DFT (PBEsol) predicts that Na2CaSnSTe3 in Cm (biaxial ε∥ = +2%, (100) plane) (remark: doubtful) has an εs of 7.9.

r2SCAN meta-GGA predicts that Sn2PbSi in P-6m2 (remark: without LO-TO splitting) has an ω_max(Γ) of 407 cm⁻¹.

r2SCAN meta-GGA predicts that BaSrCu3O5 in Amm2 (biaxial ε∥ = -3%, (001) plane) (remark: without LO-TO splitting) has an ω_max(Γ) of 598 cm⁻¹.

HSE06 hybrid DFT predicts that La4SnSe3 in I4/mmm (+0.8% uniaxial strain along [100]) has a D(E) averaged from about 0.2 eV below to about 0.2 eV above EF of 0.347 states/eV per atom, a strain energy Es of 0.875 meV/atom and a longitudinal stress in uniaxial tension (+) or compression (−) of 1.161 GPa.

PBEsol+DMFT gives Ti2AgPdGa2 in P-6m2 a largest long-lived d-shell local moment in the paramagnetic state of 0.310 μB, a largest equal-time local magnetic moment of any d shell of 1.666 μB and an effective mass enhancement of 1.265.

vdW-DF-cx gives BiAsSe2Te in P2_1/m (P = 3 GPa) (remark: doubtful: the gap is so narrow that the bands may be crossed or inverted) a calculated electronic band gap of 0.11 eV.

DFT (PBEsol) predicts that V6C3N in R3 has a volume per atom of 9.9 Å3/atom.

r2SCAN meta-GGA gives Sn2SeS3 in R-3m (biaxial ε∥ = +2.4%, (0001) plane) a lowest q = 0 optical phonon frequency ν_opt (minus sign if imaginary) of 59.31 cm⁻¹.

SevenNet-0 (machine-learned potential) gives Ca2ZnCd3Ga2Al2 in C2 a volume per atom of 22.1 Å3/atom.

DFT (PBEsol) gives MgPbSeS in P1 (remark: doubtful: it relaxed to a cell whose proportions differ from the given one's by over 8%) a lowest q = 0 optical phonon frequency ν_opt (minus sign if imaginary) of 31.61 cm⁻¹, an average high-frequency dielectric constant of 9.319 and a polarization-averaged long-wavelength refractive index of 3.053.

vdW-DF-cx gives Pb2Zn3Se3Te2 in R3m a volume per atom of 31.3 Å3/atom.

HISS gives 8H-ZnS (-3.6% biaxial strain parallel to (10-10), zero out-of-plane strain) a calculated minimum direct energy gap of 4.249 eV, a strain energy Es of 32.61 meV/atom and an average in-plane stress (tensile positive) of -7.965 GPa. Measurements on unstrained ZnS (8H, P63mc) find a band gap of 3.83 eV.

Stillinger-Weber (force field) gives Cd6S3Se2Te in P3m1 a modulus of rigidity (Hill average) of 32.19 GPa, a Young's modulus (Voigt–Reuss–Hill average) of 80.76 GPa, an elastic stiffness constant C11 of 98.39 GPa, an elastic stiffness constant C12 of 34.10 GPa, an elastic stiffness constant C13 of 30.79 GPa and an elastic stiffness constant C33 of 105.5 GPa.

r2SCAN meta-GGA predicts that RhPt3Zn4 in P4/mmm (+3% shear strain between [100] and [001]) has a lowest q = 0 optical phonon frequency ν_opt (minus sign if imaginary) of 70.63 cm⁻¹.

HSE06 hybrid DFT predicts that Fr4Na4TeSe3 in I4mm has a calculated electronic band gap of 2.46 eV.

MACE-MPA-0 (machine-learned potential) gives Sr2AuAs in Fm-3m (remark: without LO-TO splitting) an ω_max(Γ) of 120 cm⁻¹.